Simulation summary

At the HSE06 on r²SCAN+rVV10 geometries level, a superlattice of alternating rutile TiO2 and GeO2 layers in the (101) orientation (P21/c symmetry, alternating blocks of 2 and 1 cation planes, mechanically free) (remark: not checked against measurements) shows a calculated energy band gap of 3.65 eV.
According to HSE06 hybrid DFT, defective WZ GaN ([V_cation] = 2.08% of cation sites, [V_N] = 2.08% of N sites, mutually compensating) (supercell of Ga47N47, σ_ij = 0 for all components) (remark: this method missed its lab check) has a calculated energy band gap (counting any defect levels) of 1.82 eV.
At the DFT (PBEsol) level, Si-doped polar orthorhombic HfO2 (Pca2₁) with Si on 3.12% of cation sites (zero stress, one Hf31SiO64 special quasirandom structure (SQS)) (remark: not checked against measurements) shows a calculated energy band gap (counting any defect levels) of 4.30 eV.
At the r²SCAN+rVV10 level, monoclinic (P21/c) Hf0.5Zr0.5O2 with V on 12.5% of cation sites and N on 6.25% of anion sites (zero stress, one Hf14Zr14V4O60N4 special quasirandom structure (SQS)) (remark: not checked against measurements) shows a calculated energy band gap (counting any defect levels) of 2.30 eV.
At the DFT (PBEsol) level, monoclinic P21/c ZrO2 doped with 6.25% Ti on the cation sites (epitaxially strained to the (111) plane of the polar phase at 0% biaxial strain, in its own lowest-energy orientation, single Zr30Ti2O64 SQS) (remark: not checked against measurements; the monoclinic phase is strongly distorted) shows a calculated energy band gap (counting any defect levels) of 3.34 eV.
According to HSE06 on r²SCAN+rVV10 geometries, Pca2₁ HfO2 with Gd on 12.5% and Nb on 12.5% of the cation sites (unstressed, one Hf24Gd4Nb4O64 SQS, +P to −P along the lowest unconstrained path located, 32 f.u. switched) (remark: 4f levels left out) has a calculated energy band gap (at the transition state) of 4.68 eV.
According to r2SCAN meta-GGA, ZnO (wurtzite), Mg content 33.3% of cation sites ((0001) film, -1% epitaxial strain, one Zn32Mg16O48 SQS supercell) (remark: the same calculation in HSE06 missed its lab check) has a calculated energy band gap (counting any defect levels) of 2.06 eV.
At the r2SCAN meta-GGA level, P21/c Hf0.5Zr0.5O2 co-doped with 6.25% La and 6.25% Al on the cation sublattice, charge-compensated by vacancies on 3.12% of O sites (zero stress, one Hf14Zr14La2Al2O62 special quasirandom structure (SQS)) (remark: not checked against measurements) shows a calculated energy band gap (counting any defect levels) of 4.38 eV.
At the HSE06 on r²SCAN+rVV10 geometries level, polar orthorhombic (Pca21) Hf0.5Zr0.5O2 with Gd on 3.12% of the cation sites and F on 1.56% of the anion sites (stress-free, one quasi-random Zr16Hf15GdO63F cell, uniform polarization reversal with oxygen crossing the cation planes, through Pbcm) (remark: 4f levels left out) shows a calculated energy band gap (at the transition state) of 5.65 eV.
At the HSE06 hybrid DFT level, wurtzite GaN with Zn on 8.33% of the cation sites and Si on 8.33% of the cation sites (stress-free, one quasi-random Ga40Zn4Si4N48 cell) (remark: this method missed its lab check) shows a calculated energy band gap (counting any defect levels) of 2.90 eV.
At the HSE06 on r²SCAN+rVV10 geometries level, perovskite LaScO3 ((001) film at -1% biaxial strain, space group P21/m) (remark: not checked against measurements) shows a calculated energy band gap of 5.88 eV.
At the HSE06 on r²SCAN+rVV10 geometries level, wurtzite AlN with Hf on 8.33% of the cation sites and C on 8.33% of the anion sites (stress-free, one quasi-random Al44Hf4C4N44 cell, lowest unconstrained path found for polarization reversal in 48 formula units) shows a calculated energy band gap (at the transition state) of 4.16 eV.
According to HSE06 hybrid DFT, hexagonal wurtzite AlN having Be on 18.8% of its cation sites and compensating vacancies on 6.25% of its N sites (zero stress, one Al39Be9N45 special quasirandom structure (SQS)) (remark: this method missed its lab check) has a calculated energy band gap (counting any defect levels) of 3.44 eV.
According to r2SCAN meta-GGA, polar orthorhombic (Pca2_1) Hf0.5Zr0.5O2, Al on 12.5% of cation sites, Si on 6.25% of cation sites, compensating O vacancies on 3.12% of O sites (zero stress, one Hf13Zr13Al4Si2O62 special quasirandom structure (SQS)) (remark: not checked against measurements; the polar phase is strongly distorted) has a calculated energy band gap (counting any defect levels) of 3.69 eV.
According to HSE06 on r²SCAN+rVV10 geometries, AlN, layered hexagonal, buckling suppressed by constraint, Cr dopant on 4.17% of cation sites (zero stress, one Al46Cr2N48 special quasirandom structure (SQS)) (remark: this method missed its lab check) has a calculated energy band gap (counting any defect levels) of 2.66 eV.
At the DD-PBE0 on r²SCAN+rVV10 geometries level, SrHfO3 crystallized in a perovskite lattice (film orientation (110), biaxial strain +2%, space group Pnma (No. 62)) (remark: not checked against measurements) shows a calculated energy band gap of 6.17 eV.
According to r2SCAN meta-GGA, gallium-doped Hf0.5Zr0.5O2 in the polar Pca2_1 phase, Ga on 18.8% of cation sites with compensating V_O on 4.69% of O sites (zero stress, one Hf13Zr13Ga6O61 special quasirandom structure (SQS)) (remark: not checked against measurements) has a calculated energy band gap (counting any defect levels) of 4.23 eV.
According to HSE06 on r²SCAN+rVV10 geometries, polar orthorhombic (Pca21) ZrO2 with Ca on 3.12% of the cation sites and compensating vacancies on 1.56% of the O sites ((111) film at +3% biaxial strain, one quasi-random Zr31CaO63 cell, uniform polarization reversal with the polar and spacer layers swapping roles) has a calculated energy band gap (at the transition state) of 5.28 eV.
According to r²SCAN+rVV10, monoclinic (P21/c) HfO2 with Y on 3.12% of cation sites and F on 1.56% of anion sites (zero stress, one Hf31YO63F special quasirandom structure (SQS)) (remark: not checked against measurements) has a calculated energy band gap (counting any defect levels) of 4.61 eV.
According to HSE06 on r²SCAN+rVV10 geometries, Al0.75Sc0.25N (wurtzite), La content 16.7% of cation sites ((0001) film, ε_xx = ε_yy = -3%, single SQS cell (Al28Sc12La8N48), lowest unconstrained switching pathway found, 48 f.u. switched) (remark: the saddle is unconfirmed) has a calculated energy band gap (at the transition state) of 3.19 eV.
According to HSE06 on r²SCAN+rVV10 geometries, Hf0.5Zr0.5O2 (Pbcn, SG 60) with bismuth at 12.5% of cation sites, charge neutrality being kept by oxygen vacancies at 3.12% of oxygen sites (zero stress, one Hf14Zr14Bi4O62 special quasirandom structure (SQS)) (remark: not checked against measurements) has a calculated energy band gap (counting any defect levels) of 3.93 eV.
At the r2SCAN meta-GGA level, polar orthorhombic (Pca21) Hf0.5Zr0.5O2 with Y on 6.25% of the cation sites and compensating vacancies on 1.56% of the O sites (clamped to the polar phase's (111) plane at +2% biaxial strain, in its own lowest orientation, one quasi-random Hf15Zr15Y2O63 cell) (remark: not checked against measurements) shows a calculated energy band gap (counting any defect levels) of 3.91 eV.
According to DD-PBE0 on r²SCAN+rVV10 geometries, a rutile cell of 8 TiO2 formula units with 1 Ti replaced with In and 1 Li inserted interstitially (lowest-energy configuration found, zero stress, space group P1) (remark: not checked against measurements) has a calculated energy band gap of 3.59 eV.
At the HSE06 hybrid DFT level, polar orthorhombic (Pca21) HfO2 with Gd on 3.12% of the cation sites, Sc on 3.12% of the cation sites and compensating vacancies on 1.56% of the O sites (stress-free, one quasi-random Hf30GdScO63 cell) (remark: not checked against measurements; 4f levels left out) shows a calculated energy band gap (counting any defect levels) of 5.16 eV.
At the r²SCAN+rVV10 level, polar orthorhombic (Pca21) Hf0.5Zr0.5O2 ((111) film at +3% biaxial strain, one quasi-random Hf16Zr16O64 cell) (remark: not checked against measurements) shows a calculated energy band gap of 4.51 eV.
According to HSE06 on r²SCAN+rVV10 geometries, (Ga, Sb) co-doped TiO2 in the α-PbO2 structure (2 Ga and 2 Sb on Ti sites per 8 f.u.) (space group C2/c, lowest-energy configuration sampled, fully relaxed at zero pressure) (remark: not checked against measurements; the α-PbO2-type cell's phonons weren't tested) has a calculated energy band gap of 4.17 eV.
According to DFT-LDA, anatase TiO2 with 1 Hf for Ti in 8 formula units ((001) film at 0% biaxial strain, space group P-42m) (remark: not checked against measurements) has a calculated energy band gap of 2.12 eV.
At the DD-PBE0 on r²SCAN+rVV10 geometries level, anatase TiO2 with 4 Sc for Ti and 4 Ta for Ti in 8 formula units (lowest arrangement found, stress-free, space group P2/c) (remark: not checked against measurements) shows a calculated energy band gap of 5.81 eV.
At the HSE06 on r²SCAN+rVV10 geometries level, (Ga, Ta) co-doped anatase TiO2 (3 Ga_Ti + 3 Ta_Ti in 8 f.u.) (stress-free P1 structure, one SQS configuration) (remark: not checked against measurements) shows a calculated energy band gap of 3.76 eV.
At the DFT (PBEsol) level, polar orthorhombic (Pca21) Hf0.5Zr0.5O2 with Al on 6.25% of the cation sites and compensating vacancies on 1.56% of the O sites ((111) film at -1% biaxial strain, one quasi-random Hf15Zr15Al2O63 cell) (remark: not checked against measurements) shows a calculated energy band gap (counting any defect levels) of 3.66 eV.
At the HSE06 hybrid DFT level, baddeleyite-type (P21/c) ZrO2 with Ca substituting 3.12% of the cations, dopant-compensating vacancies on 1.56% of the O sites and additional uncompensated vacancies on 1.56% of the O sites (zero stress, one Zr31CaO62 special quasirandom structure (SQS)) (remark: not checked against measurements) shows a calculated energy band gap (counting any defect levels) of 2.44 eV.
At the HSE06 on r²SCAN+rVV10 geometries level, monoclinic (P21/c) HfO2 with Ce on 6.25% of the cation sites (clamped to the polar phase's (001) plane at -2% biaxial strain, in its own lowest orientation, one quasi-random Hf30Ce2O64 cell) (remark: not checked against measurements) shows a calculated energy band gap (counting any defect levels) of 4.32 eV.